{"compound": "CoGa15Si16O48", "space_group": "P31m", "method": "PBE0", "ρ [g/cm³]": 4.21, "formation energy ΔE_cp relative to the most competing phases [meV per atom]": 83}
{"compound": "Ag₃InI₆", "space_group": "P2₁", "method": "r2SCAN+rVV10", "ρ [g/cm³]": 5.36, "formation energy ΔE_cp relative to the most competing phases [meV per atom]": 30, "E_coh [eV per atom]": 2.44}
{"compound": "Mg₃Pt₄Ga", "space_group": "I4/mmm", "method": "DFT-r2SCAN", "ρ [g/cm³]": 12.61, "formation energy ΔE_cp relative to the most competing phases [meV per atom]": -5, "E_coh [eV per atom]": 4.71, "Fermi-level density of states [per eV per atom]": 0.19}
{"compound": "BiO(NO₃)", "space_group": "Aem2", "method": "r2SCAN+rVV10", "ρ [g/cm³]": 6.08, "formation energy ΔE_cp relative to the most competing phases [meV per atom]": 43, "E_coh [eV per atom]": 3.89, "lab value": "BiO(NO3) (phase not stated): density = 4.93 g/cm³ (298 K)"}
{"compound": "DyAsTe", "space_group": "Pnma", "method": "DFT-r2SCAN", "ρ [g/cm³]": 8.01, "formation energy ΔE_cp relative to the most competing phases [meV per atom]": -25}
{"compound": "Cu16Mg8Ge7IrTe32", "space_group": "C2", "method": "r2SCAN+rVV10", "ρ [g/cm³]": 5.58, "formation energy ΔE_cp relative to the most competing phases [meV per atom]": 76, "E_coh [eV per atom]": 3.36, "Fermi-level density of states [per eV per atom]": 0.00}
{"compound": "Ho₂Ni₂In", "space_group": "P4/mbm", "method": "DFT-r2SCAN", "ρ [g/cm³]": 9.68, "formation energy ΔE_cp relative to the most competing phases [meV per atom]": 29, "Fermi-level density of states [per eV per atom]": 0.57}
{"compound": "SrNi₆Ge₄", "space_group": "P6̄m2", "method": "DFT-r2SCAN", "ρ [g/cm³]": 7.92, "formation energy ΔE_cp relative to the most competing phases [meV per atom]": 57, "E_coh [eV per atom]": 4.44, "Fermi-level density of states [per eV per atom]": 0.49}